Calculated properties

According to r²SCAN, Ta3Ir2PdGaAlIn (Pm) (+1.5% uniaxial strain along [001], other dimensions held) has an average nearest-neighbor distance ⟨dNN⟩ of 2.673 angstrom, a shortest In–neighbor distance in the first coordination shell of 2.715 angstrom and a longest In–neighbour distance in the first coordination sphere of 3.039 angstrom.
According to GGA-PBEsol, ordered Zr0.75Ti0.25Sb (P3m1) has a C33 of 149.3 GPa, a C44 of 99.23 GPa, a Poisson's ratio νH in the Hill approximation of 0.295, a polycrystalline longitudinal elastic wave velocity vl of 4.795 km/s, a S-wave velocity of the polycrystalline material of 2.587 km/s and a Debye temperature ΘD from the average sound velocity of 300.9 K.
According to r²SCAN, Sc2Ti2CdSb (I4mm) has a DOS near EF (about ±0.2 eV) of 0.837 states/eV per atom, a spin polarisation near the Fermi level of 24.69 % and a largest local spin magnetic moment μ_spin of 1.067 μB.
At the HSE level, ordered CoSi1.5Ge0.5 (Pn-3m) shows a calculated VBM–CBM gap of 0.00 eV.
At the CHGNet 0.3.0 (machine-learned potential) level, CrTeO6 (P4/mmm) shows a lowest optical phonon frequency at Γ (imaginary shown as negative) of -276.3 1/cm.
According to r2SCAN+D3(BJ), SnPt2O6 (C2/m) has a mean atomic volume of 12.1 Å^3/atom.
According to SevenNet-0 (machine-learned potential), Sr2Zn7Al (P-4m2) has a mean atomic volume of 20.8 Å^3/atom.
At the PET-OMat-S (machine-learned potential) level, Au7Pb (Fm-3m) shows a heat of formation of 0.04 eV atom⁻¹.
At the DFT-LDA level, C12H4I4O2S4 (P-1) shows a heat of formation of 0.02 eV atom⁻¹.
At the GGA-PBEsol level, RbLiO6 (C2/m) shows a mean atomic volume of 13.8 Å^3/atom.
According to MACE-MPA-0 (machine-learned potential), Ti3V3MoCo (R-3) has a G_Hill of 28.37 GPa, an E_Hill of 79.13 GPa, a C11 of 166.6 GPa, a C12 of 110.4 GPa, a C13 of 105.4 GPa and a C33 of 151.6 GPa.
According to GGA-PBEsol, Li2GeTe3 (Cc) has a theoretical density of 4.682 g/cm³, an average nearest-neighbor distance ⟨dNN⟩ of 2.640 angstrom, an a-axis lattice constant of 6.818 angstrom, a length of lattice vector b of 13.54 angstrom, a lattice parameter c of 7.213 angstrom and a ∠(a, c) of the conventional cell of 91.19 deg.
According to r²SCAN, ordered Cs0.5K2.5P (P3m1) has a mean atomic volume of 36.9 Å^3/atom.
At the GGA-PBEsol level, tetragonal Heusler MnRh2Sb shows a bulk modulus of 199 GPa.
At the GGA-PBEsol level, ZrSiSe4 (I4_1/amd) shows a directionally averaged hole effective mass (harmonic mean) of 0.842 m_e.
According to HSE, Cd2B2SiO7 (P-42_1m) has a calculated VBM–CBM gap of 4.88 eV.